DFT results

a free-standing (001) film of 6 cation layers cut from non-polar orthorhombic (Pbcn) Hf0.5Zr0.5O2, indexed on a 5.0 × 5.7 × 5.2 Å cell, Hf and Zr in alternate planes, with 2 H2O taken up on each face per 28 Å² cell / one-shot HSE06 on r2SCAN+rVV10 orbitals and geometries (remark: not checked against measurements; sensitive to the arrangement of H; the k-mesh can miss a band edge) / ionization energy averaged over both surfaces: 7.75 eV / electron affinity referenced to the mean vacuum level of the two surfaces: 1.54 eV / theoretical VBM–CBM gap (counting any surface states): 6.2 eV
a free-standing (110) film of 10 cation layers cut from rock salt (Fm-3m) MgO, 2×2 cell, with 2 HF taken up on each face per 50 Å² cell / r2SCAN+rVV10 (remark: the same calculation in HSE06 missed its lab check; sensitive to the arrangement of H; the k-mesh can miss a band edge) / ionization energy from the bulk VBM averaged over both surfaces: 7.10 eV
vacuum-separated ZrO₂ (110) slab containing 6 cation planes and constructed from the tetragonal structure (space group P42/nmc), ε∥ = +3% (biaxial), both faces clean, symmetry constraints on, (hkl) in the 3.6 × 3.6 × 5.2 Å setting / r2SCAN+rVV10 (remark: the same calculation in HSE06 missed its lab check; keeps its phase only while its symmetry is held; the k-mesh can miss a band edge) / ionization energy from the bulk VBM averaged over both surfaces: 7.85 eV
vacuum-separated HfO₂ (001) slab containing 12 cation planes and constructed from the tetragonal structure (space group P42/nmc), indexing cell: 3.6 × 3.6 × 5.2 Å, adsorbates: none / r2SCAN+rVV10 (remark: the same calculation in HSE06 missed its lab check; the k-mesh can miss a band edge) / ionization energy from the bulk VBM averaged over both surfaces: 8.39 eV
a free-standing (101) film of 6 cation layers cut from rutile (P42/mnm) TiO2, 2×1 cell, with 7 H2O taken up on each face per 50 Å² cell / one-shot HSE06 on r2SCAN+rVV10 orbitals and geometries (remark: not checked against measurements; some molecules are loosely bound and turn easily; sensitive to the arrangement of H; the k-mesh can miss a band edge) / higher of the two faces' vacuum levels minus the valence band edge energy: 7.63 eV / IE (lower-E_vac face): 7.51 eV
β-Ga₂O₃(2̄01) slab in vacuum (6 cation layers, bulk space group C2/m), hkl for a 12.2 × 3.0 × 5.8 Å cell, ε_biax = +2%, bare / r2SCAN+rVV10 (remark: the same calculation in HSE06 missed its lab check; the k-mesh can miss a band edge) / ionization energy from the bulk VBM averaged over both surfaces: 8.13 eV
freestanding (100)-oriented film of θ-phase Al₂O₃ (C2/m, 6 cation layers thick), hkl for a 11.8 × 2.9 × 5.6 Å cell, adsorbate-free, in-plane cell optimized, areas quoted as cleaved / one-shot HSE06 on r2SCAN+rVV10 orbitals and geometries (remark: this method missed its lab check; the k-mesh can miss a band edge) / ionization energy from the bulk VBM averaged over both surfaces: 7.88 eV
unsupported w-ZnO(101̄0) film (P6_3mc, 6 cation layers), 2×1 cell, with 1 × (3 O replaced by 2 N) on each face per 34 Å² cell / r2SCAN+rVV10 (remark: the same calculation in HSE06 missed its lab check; the k-mesh can miss a band edge) / ionization energy from the bulk VBM averaged over both surfaces: 5.67 eV
unsupported 4-cation-layer slab model of the rutile (P42/mnm) SnO₂ (100) surface, bare surfaces / HSE06 on r2SCAN+rVV10 geometries (remark: not checked against measurements; the k-mesh can miss a band edge) / ionization energy averaged over both surfaces: 9.16 eV / electron affinity referenced to the mean vacuum level of the two surfaces: 6.01 eV / theoretical VBM–CBM gap (counting any surface states): 3.1 eV
vacuum-separated HfO₂ (001) slab containing 6 cation planes and constructed from the non-centrosymmetric orthorhombic structure (space group Pca2_1), polar c axis, 1×2 cell, 2 OH⁻ on the P+ face and 2 H⁺ on the P− face, 2 La_Hf + 1 V_O per 52 Å² cell, La in the outermost cation layer of the P+ face / r2SCAN+rVV10 (remark: not checked against measurements; sensitive to the arrangement of H; the k-mesh can miss a band edge) / ionisation potential at the positive polar surface: 6.10 eV / ionization energy of the negative polar surface: 5.37 eV / depth of the conduction band minimum below the vacuum level of the positive polar face: 2.38 eV / electron affinity (EA) on the face with negative polarisation charge: 1.65 eV / theoretical VBM–CBM gap (counting any surface states): 3.7 eV